{"formula": "C(110) surface", "sg": "Fd-3m", "case": "7.5 Å film, hydrogen-capped", "xc": "DFT (PBEsol)", "E_vac − E_CBM [eV]": 1.01}
{"formula": "ordered InTe0.5Se0.5", "sg": "Cm", "xc": "r2SCAN+D3(BJ)", "remark": "doubtful: it includes the strain energy of another functional's geometry", "ΔHf [eV atom⁻¹]": -0.54}
{"formula": "TaAsCl", "sg": "P-6m2", "case": "Se on the Cl site (Se_Cl), 1 in 8", "xc": "PBE+D3(BJ)", "unit-cell parameter a [Å]": 3.117, "c-axis lattice parameter [Å]": 13.79, "doped-site bond distance d_avg, averaged over the 3 nearest neighbours [Å]": 2.570, "lattice volume change on a per-atom basis [%]": -0.021}
{"formula": "SnTaS2", "sg": "P6_3/mmc", "case": "neutral vacant S site (Va_S), 32-atom cell", "xc": "DFT (PBEsol)", "mean radial displacement of the defect's first coordination shell (positive outward) [Å]": -0.088, "displacement d_max of the most displaced host atom [Å]": 0.093}
{"formula": "RuPt2RhNi2", "sg": "C2", "xc": "SevenNet-0 (machine-learned potential)", "G_VRH [GPa]": 58.11, "modulus of elasticity (Hill average) [GPa]": 162.1, "ω_max(Γ) of the simulation cell [cm⁻¹]": 228.3, "enthalpy of mixing ΔH_mix from the C2/m end members RuRh3Ni2 and RuPt3Ni2 [meV/atom]": -10.42, "Poisson's ratio (Voigt–Reuss–Hill average)": 0.394, "longitudinal sound speed in the polycrystalline material [km/s]": 4.790}
{"formula": "PdFeSi2(001) surface", "sg": "P2_1", "case": "9.3 Å film", "xc": "DFT-LDA", "remark": "doubtful: it includes the strain energy of another functional's geometry", "specific surface energy [J/m²]": 2.21}
{"formula": "tetragonal PtS", "case": "Cl on the S site (Cl_S), under -0.75% of biaxial strain in the (001) plane, 1 in 16", "xc": "DFT (PBEsol)", "energy of substitution [eV]": 1.67}
{"formula": "rock-salt PbSe(110) surface", "case": "13.1 Å film", "xc": "DFT (PBEsol)", "IP [eV]": 4.76}
{"formula": "ordered Cd0.4Hg0.4Zn0.2Te", "sg": "R3m", "xc": "rev-vdW-DF2", "C33 [GPa]": 48.06, "C44 [GPa]": 10.50, "Poisson's ratio (Voigt–Reuss–Hill average)": 0.352}
{"formula": "ordered WGe0.5Si1.5", "sg": "Pm", "case": "neutral Si on the W site (Si_W) (next to 2 Ge and 8 Si), 24-atom cell, from the pure elements", "xc": "DFT (PBEsol)", "defect formation enthalpy ΔHf [eV]": 4.36}
{"formula": "alpha-BiLi", "xc": "DFT (PBEsol)", "average DOS within approximately ±0.4 eV of the Fermi level [states/eV per atom]": 0.303}
{"formula": "PbFCl-type ZrOS", "xc": "DFT (PBE)", "ΔHf [eV atom⁻¹]": -2.49}
{"formula": "ordered Mo0.5W0.5S2", "sg": "P-6m2", "case": "Sc on the Mo site (Sc_Mo), under -0.5% of biaxial strain in the (0001) plane, 11.1% Sc", "xc": "PBE+D3(BJ)", "unit-cell parameter a [Å]": 3.136, "c-axis lattice parameter [Å]": 12.04, "doped-site bond distance d_avg, averaged over the 6 nearest neighbours [Å]": 2.474, "lattice volume change on a per-atom basis [%]": -0.797}
{"formula": "ordered PdGe0.5Si0.5(100) surface", "sg": "Pmn2_1", "case": "3.5 Å film", "xc": "DFT (PBE)", "average DOS within approximately ±0.2 eV of the Fermi level [states/eV per atom]": 0.521}
{"formula": "Al3In3WO12", "sg": "R3", "xc": "DFT (PBEsol)", "remark": "doubtful: it includes the strain energy of another functional's geometry", "enthalpy of mixing ΔH_mix from the R-3 end members In6WO12 and Al6WO12 [meV/atom]": 50.21}
{"formula": "rhombohedral NbNaO3", "sg": "R3c", "case": "N on the O site (N_O), 1 in 18", "xc": "DFT (PBE)", "energy of substitution [eV]": 5.17}
{"formula": "ordered GaTe0.5Se0.5", "sg": "P-3m1", "case": "nanosheet, 2 layers", "xc": "HSE06 hybrid DFT", "IP [eV]": 5.80}
{"formula": "Ti4Hf2C3N3", "sg": "P1", "case": "neutral Ti on the Hf site (Ti_Hf) (next to 4 C and 2 N), 24-atom cell", "xc": "DFT (PBEsol)", "average DOS within approximately ±0.4 eV of the Fermi level [states/eV per atom]": 0.306}
{"formula": "2H-MoTe2", "sg": "P63/mmc", "xc": "rev-vdW-DF2", "unit-cell parameter a [Å]": 3.538, "c-axis lattice parameter [Å]": 14.12, "calculated density [g/cm³]": 7.617, "mean nearest-neighbour distance [Å]": 2.729, "avg. interlayer spacing [Å]": 7.062, "experiment": "a = 3.519, c = 13.964 Å (2H, slightly Te-deficient, MoTe2-x with x 0.01 to 0.1), density = 7.7 g/cm³ (hexagonal, 298 K)"}
{"formula": "Ti8C5", "sg": "R-3m", "case": "neutral vacant C site (Va_C) (site 2 of 3), 26-atom cell", "xc": "r2SCAN meta-GGA", "mean radial displacement of the defect's first coordination shell (positive outward) [Å]": 0.057, "displacement d_max of the most displaced host atom [Å]": 0.058}
{"formula": "Mg3La", "sg": "Fm-3m", "case": "Ca substituting for La, 1 in 8", "xc": "r2SCAN meta-GGA", "remark": "doubtful: it includes the strain energy of another functional's geometry", "energy of substitution [eV]": 0.39}
{"formula": "NiCoV2Si2", "sg": "P-4m2", "case": "Ta on the vanadium site (Ta_V), 1 in 8", "xc": "r2SCAN meta-GGA", "remark": "doubtful", "average DOS within approximately ±0.4 eV of the Fermi level [states/eV per atom]": 0.487, "DOS spin polarization near EF [%]": 76.72}
{"formula": "Sn2ZrBa3O9", "sg": "P4/mmm", "case": "neutral interstitial Li (Li_i), 30-atom cell, from the pure elements", "xc": "rSCAN", "remark": "doubtful: it includes the strain energy of another functional's geometry", "defect formation enthalpy ΔHf [eV]": 1.25}
{"formula": "ordered PtGe0.25Si0.75", "sg": "Pm", "case": "Ga on the Si site (Ga_Si) (site 2 of 3), 1 in 12", "xc": "DFT (PBEsol)", "energy of substitution [eV]": -0.30}